## tetragonal CuAgZr4 (space group I422, #97)
DFT (PBEsol) results
remark: without LO-TO splitting
top zone-centre optical mode: 260 cm⁻¹

## tetragonal GaCuBaSi2 (space group I-4m2, #119)
DFT (r2SCAN) results
remark: without LO-TO splitting
top zone-centre optical mode: 355 cm⁻¹

## monoclinic IrSbP (space group P2_1/c, #14), (001) plane strained biaxially by +3%
DFT (r2SCAN) results
remark: without LO-TO splitting
top zone-centre optical mode: 430 cm⁻¹

## orthorhombic Hg2Cd2MgS5 (space group Imm2, #44)
DFT (r2SCAN) results
remark: without LO-TO splitting
top zone-centre optical mode: 353 cm⁻¹

## Ba2GaSn (space group Amm2)
DFT (PBEsol) results
remark: without LO-TO splitting
top zone-centre optical mode: 154 cm⁻¹

## rhombohedral Al5In2Sb4As3 (space group R3m, #160), at a pressure of 2 GPa
DFT (r2SCAN) results
remark: without LO-TO splitting
top zone-centre optical mode: 381 cm⁻¹

## Al3InAs4 (space group P-43m), at 1.5 GPa
DFT (PBEsol) results
remark: without LO-TO splitting
top zone-centre optical mode: 368 cm⁻¹

## rhombohedral SnGe4SSe4 (space group R3m, #160), -3% strain along [0001], no Poisson relaxation
DFT (r2SCAN) results
remark: without LO-TO splitting
top zone-centre optical mode: 253 cm⁻¹